rev-vdW-DF2 gives the decomposition of surface-bound RuCl₄ to surface-bound RuCl₃ and Cl on Ru(0001) already carrying 5.9 Cl adatoms per nm² (1.02 nm² surface supercell) (remark: this method missed its lab check on clean surfaces' barriers; an adsorbed state may be short-lived; the barrier may be too high, as the path starts above the reactants' lowest state; only an estimate, as no saddle converged) an Ea from the adsorbed reactant of 0.51 eV.

r²SCAN predicts that the complex formed by antisite gallium on the arsenic sublattice and substitutional selenium on the arsenic site in GaAs (charge -1, atom: Ga with 4 Ga at 2.35 to 2.37 Å, part of the defect) has a ground-state Bader charge of Ga of -0.05 e and a Ga Bader charge variation ΔQ with respect to the perfect lattice of -0.72 e.